First-principles data

compound	space group	case	method	remark	result
Nb2MnSi6	C222	(001) in-plane biaxial strain of +1%	MACE-MPA-0 (machine-learned potential)	-	E(ε) − E(0) 2.565 meV/atom; average in-plane stress (tensile positive) 2.890 GPa
SnSiO4	P2	under biaxial strain of +1.6% in the (100) plane, other dimensions fixed	PBE+D3(BJ)	-	E(ε) − E(0) 1.664 meV/atom; average in-plane stress (tensile positive) 1.183 GPa
4H-Ge	P63/mmc	+1% biaxial strain in the (0001) plane	DFT-r2SCAN	-	E(ε) − E(0) 2.638 meV/atom; average in-plane stress (tensile positive) 1.740 GPa
CdZnS2	P-4m2	under biaxial strain of +1% in the (110) plane, other dimensions fixed	RPBE	-	E(ε) − E(0) 1.884 meV/atom; average in-plane stress (tensile positive) 1.171 GPa
Pb2ZrTiO6	I4mm	(001) in-plane biaxial strain of +1%	PET-OMAD-S (machine-learned potential)	-	E(ε) − E(0) 1.811 meV/atom; average in-plane stress (tensile positive) 2.204 GPa
SiGe7	P3m1	-4.5% uniaxial strain along [0001]	PET-OMAD-S (machine-learned potential)	-	E(ε) − E(0) 19.27 meV/atom; uniaxial stress (tension positive) -6.083 GPa
anti-Ruddlesden-Popper Sr4Sb2O	-	strained +4.5% in shear between [100] and [001]	DFT-PBEsol	-	E(ε) − E(0) 4.675 meV/atom; shear stress component 1.111 GPa
Fe6CoPt	P4/mmm	+3% biaxial strain in the (001) plane	DFT-PBEsol	doubtful	E(ε) − E(0) 12.96 meV/atom
monoclinic HfMo2O8	C2/c	under biaxial strain of +2% in the (001) plane, other dimensions fixed	SevenNet-0 (machine-learned potential)	-	E(ε) − E(0) 7.007 meV/atom; average in-plane stress (tensile positive) 3.974 GPa
TaNbC2	P-6m2	under biaxial strain of +1.6% in the (0001) plane, other dimensions fixed	PET-OMat-S (machine-learned potential)	-	E(ε) − E(0) 10.89 meV/atom; average in-plane stress (tensile positive) 7.854 GPa
ScSi2TaO8	I-4m2	under biaxial strain of +1.5% in the (110) plane, other dimensions fixed	DFT-PBEsol	-	E(ε) − E(0) 7.675 meV/atom; average in-plane stress (tensile positive) 7.909 GPa
SbSBr	Pnma	under biaxial strain of +2% in the (010) plane, other dimensions fixed	PET-OMAD-S+D3(BJ) (machine-learned potential)	-	E(ε) − E(0) 3.835 meV/atom; average in-plane stress (tensile positive) 1.181 GPa